{"compound": "amorphous phase of In-Ga-Zn-O with 1:4:1 cation stoichiometry", "system": "Ga atom (bonded to 4 O; 3.29 Å from the defect) at an O vacancy (charge +2; the missing O was bonded to 3 Ga; nearest metals Ga at 2.4 Å, Ga at 2.7 Å, Ga at 2.9 Å, Ga at 3.3 Å and Ga at 3.5 Å)", "method": "HSE06 on r2SCAN geometries", "remark": "such values missed their lab check; a learned potential made the glass", "nuclear quadrupole coupling constant C_Q of ⁷¹Ga [MHz]": 24.5}